Computed values

| Formula | Symmetry | Case | Method | Remark | Manganese-55 quadrupolar coupling constant [MHz] |
|---|---|---|---|---|---|
| rutile SnO$_2$ | P4$_2$/mnm | Mn atom occupying a Sn lattice site (MnSn), charge +1, spin 2, about C2v symmetry, nucleus: Mn with 6 O at 1.85 to 2.05 Å, part of the defect and with the most spin | PBEsol on HSE06 geometries | not checked against measurements | -7.85 |
| anatase TiO$_2$ | - | Mn atom occupying a Ti lattice site (MnTi), charge +1, spin 2, about Cs symmetry, nucleus: Mn with 6 O at 1.84 to 1.94 Å, part of the defect and with the most spin | PBEsol on HSE06 geometries | not checked against measurements; a lower, rearranged state exists; a state with opposed spins is lower; the ground state is unsure; not a gapped ground state in this method | 2.69 |